Calculated properties

crystal, space group, system, theory, remark, calculated band gap [eV], expt.
intermetallic Ta2Nb3, "Fmmm, #69", -, DFT-LDA, -, 0.0, -
intermetallic RuPt, "P4/mmm, #123", strained +2.25% in shear between [100] and [001], HSE, -, 0.0, -
TiTaGaC, P-3m1, "+3% biaxial strain in the (0001) plane, other dimensions held", HSE, -, 0.0, -
barium gold gallium germanide (BaAu2GaGe), "I-4m2, #119", (110) in-plane biaxial strain of -0.75%, r2SCAN+SOC, -, 0.0, -
AlGa3AsSb3, "Cm, #8", -, TASK, -, 0.8, -
BaGe2, P-3m1, -, HSE12s, -, 0.0, "BaGe2 (orthorhombic, Pnma): band gap = 1.0 eV"
GaTi2N MAX phase, -, at the lattice parameters of Ti2AlN, HISS, -, 0.0, -
cesium rubidium lithium bromide (CsRbLi4Br6), "C2/m, #12", at the lattice parameters of CsRbLi4Cl6, HSE, -, 5.9, -
magnesium cadmium mercury telluride (Mg2Cd2HgTe5), "Imm2, #44", "ε_biax = +1.6% in the (100) plane, all other strains zero", PBEsol+D3, -, 0.8, -
Ga4BAs3Sb2, Cm, -, GGA-PBEsol, -, 0.3, -
AlCaNO, "Pmc2_1, #26", -, r²SCAN, -, 2.3, -
CoCu7, Fm-3m, -, HSE12, not the ground state, 0.0, -